DFT results

Task: estimate the HSE result for a (010)-oriented surface of Ru2Co3Ni2 (space group Cm) (7.1 Å slab) (remark: doubtful: it includes the strain energy of another functional's geometry).
Answer: surface energy 1.93 J/m2

Task: estimate the r2SCAN+SOC result for Ti2W2AlC3 (space group P-6m2).
Answer: density of states within about 0.4 eV of the Fermi level 0.495 states/eV per atom

Q: What does r²SCAN give for the (010) surface of MnP-type WP (space group Pnma) (4.8 Å film)?
A: The mean distance to the nearest neighbour is 2.379 Å, the distance between the film's outermost nuclei is 3.486 Å and the shortest distance between two atoms is 2.354 Å.

Q: What does PET-MAD-S 1.6 (machine-learned potential) give for TiIrSi (space group P-6m2)?
A: The volume is 14.4 Å³/atom.

Task: estimate the r2SCAN+SOC result for the (100) surface of AuCu2In4 (space group C2/m) (3.6 Å film).
Answer: work function 4.02 eV

Q: What does HISS give for a (0001)-oriented surface of BaMo3Se3 (space group P6_3/m) (11.2 Å slab)?
A: The work function is 3.06 eV.

Q: What does GGA-PBEsol give for Au8Ga2Sb (space group P-1)?
A: The density of states within about 0.4 eV of the Fermi level is 0.292 states/eV per atom.

Q: What does GGA-PBEsol give for the point defect Ti_{Ga} (q = 0) in Ti5InGa2 (space group I4/mcm) (supercell size: 32 atoms, reference: pure elements)?
A: The formation energy is 1.24 eV.

Q: What does SCAN give for tetragonal BaNi2P4?
A: The density of states within about 0.4 eV of the Fermi level is 0.380 states/eV per atom.

Task: estimate the r²SCAN result for CrIrAl2 (space group Fm-3m).
Answer: density of states within about 0.4 eV of the Fermi level 0.320 states/eV per atom, spin polarisation near the Fermi level 45.37 % and largest spin moment on one atom 3.229 μB

Task: estimate the r2SCAN+rVV10 result for a (101)-oriented surface of Mg4NiCu (space group P4/mcc) (8.0 Å slab).
Answer: density of states within about 0.2 eV of the Fermi level 0.418 states/eV per atom

Q: What does MS-PBEl give for a neutral Mn vacancy in MnWO4 (space group Cmcm) (36-atom cell) (remark: not the ground state)?
A: The net spin moment of the cell is 23 μB and the largest spin moment on one atom is 4.424 μB.

Q: What does DFT-LDA give for Ag4Sn (space group I4/m)?
A: The density of states within about 0.2 eV of the Fermi level is 0.272 states/eV per atom.

Task: estimate the HSE result for the (11-20) surface of Ti4GaC2As (space group P-6m2) (7.7 Å film) (remark: doubtful: it includes the strain energy of another functional's geometry).
Answer: surface energy 2.28 J/m2

Task: estimate the HSEsol result for the (11-20) surface of Nb4AuSiC2 (space group P-6m2) (6.3 Å film).
Answer: computed band gap 0.00 eV

Q: What does HSE give for the (100) surface of HfRuPdGa (space group I-4m2) (8.4 Å film) (remark: doubtful: it includes the strain energy of another functional's geometry)?
A: The surface energy is 2.07 J/m2.